Computed values

According to MACE-MPA-0 (machine-learned potential), the (010) surface of Zn5S3Se2 [Imm2] (9.7 Å film) has a surface energy of 0.44 J/m2.
At the r2SCAN+rVV10 level, the (110) surface of VMnAl2 [F-43m] (4.1 Å film) (remark: doubtful) shows a work function of 4.34 eV.